Calculated properties

tetragonal HfMgZn (space group P4/nmm); MACE-MPA-0 (machine-learned potential) (remark: doubtful: it relaxed to a cell whose proportions differ from the given one's by over 8%); ΔE_f -0.13 eV atom⁻¹
hexagonal CaMg₆Zn₆ (space group P6/mmm), Ca_Zn (q = 0) defect, pure-element reservoirs, 39-atom supercell; r²SCAN+D3(BJ); formation enthalpy 1.53 eV
ThCr2Si2-type Fe₂Ge₂Tb; DFT (PBEsol); average volume per atom 15.4 Å^3/atom
trigonal ordered Ba₀.₂₅Sr₀.₇₅Si₂ (space group P3̄m1); WC (remark: doubtful: it includes the strain energy of another functional's geometry); ΔE_f -0.42 eV atom⁻¹
triclinic Ag₅In₄ (space group P1̄), Ag_In (q = 0) defect (next to 9 Ag and 3 In), 36-atom supercell; r2SCAN meta-GGA; density of states within about 0.4 eV of the Fermi energy 0.316 states/eV per atom
tetragonal Ag₂AuCu (space group P4/mmm); AM05 (remark: doubtful: it includes the strain energy of another functional's geometry); mixing energy relative to AuCu₃ and AuAg₃ in the Pm3̄m structure 53.34 meV per atom
BaPbF6 (space group R-3), (11-20) surface, 11.1 Å film; sX-LDA; calculated minimum vertical band gap 5.331 eV
stannite Cu₂HgSiTe₄(100) surface (space group I4̄2m), film thickness 6.1 Å; r2SCAN meta-GGA; electron affinity (EA) 4.27 eV
monoclinic ordered Sn₀.₄Ge₀.₆S₀.₄Se₀.₆(010) surface (space group Cm), film thickness 7.9 Å; HSEsol; electron affinity (EA) 3.77 eV
monoclinic Au₃P₇Sn (space group P2₁/m), Al_Sn defect, 1/4 substitution; r2SCAN meta-GGA; calculated gap between the highest occupied and lowest unoccupied levels 0.000 eV
monoclinic Ge₂Si₇Sn₃ (space group Cm), C_Ge defect (next to 4 Si), 1/6 substitution; r2SCAN meta-GGA; density of states within about 0.4 eV of the Fermi energy 0.116 states/eV per atom
tetragonal Cs₂I₄Te (space group I4/mmm); PBEsol+D3(BJ); conduction-band effective mass 0.61 mₑ
hexagonal Al₅CuY₃(101̄0) surface (space group P6̄2m), film thickness 18.1 Å; vdW-DF3-opt1 (remark: doubtful: it includes the strain energy of another functional's geometry); surface formation energy 1.45 J m⁻²
orthorhombic ordered Cd₀.₈Hg₀.₂S₀.₂Se₀.₈ (space group Imm2); HSE06 hybrid DFT; calculated energy gap 1.18 eV
ThFe2Ge2 (space group I4/mmm), (101) surface, 11.3 Å film; MACE-MPA-0 (machine-learned potential); surface formation energy 1.40 J m⁻²
monoclinic Cr₇Se₈ (space group C2/m); optB86b-vdW; density of states within about 0.4 eV of the Fermi energy 0.619 states/eV per atom; DOS spin polarization near E_F 6.83 %; maximum site-projected spin moment 3.164 Bohr magnetons